DFT results

1. O-doped Si (Fd-3m, 3.12 at.% substitutional O, 1.5×10²¹ cm⁻³), periodic dopants (q = 0, site sym. mm2), undoped r2SCAN cell, w/o SOC: TASK on r²SCAN geometries (remark: not checked against measurements; the host is distorted throughout the cell) calculated VBM-referenced mean energy of the in-gap impurity band (IB) 0.93 eV, calculated energy of the in-gap impurity band bottom with respect to the valence band edge 0.70 eV, calculated energy above the VBM of the top of the impurity band in the bandgap 1.32 eV, fractional occupation of the impurity band in the band gap 0.0 %, proportion of the impurity-induced gap states residing on oxygen 2 %, projection of the in-gap impurity band onto the atoms adjacent to O 49 %
2. Sb_Mg-doped MgZnO2 (Pmc2_1, 3.12% of Mg sites, 6.6×10^20 cm^-3), ordered alloy, periodically repeated neutral dopants, lattice constants fixed at the undoped r2SCAN values, no SOC: r²SCAN (remark: not checked against measurements) calculated VBM-referenced mean energy of the in-gap impurity band (IB) 0.70 eV, calculated energy of the in-gap impurity band bottom with respect to the valence band edge 0.64 eV, calculated energy above the VBM of the top of the impurity band in the bandgap 0.72 eV, fractional occupation of the impurity band in the band gap 100 %, proportion of the impurity-induced gap states residing on antimony 23 %, projection of the in-gap impurity band onto the atoms adjacent to Sb 56 %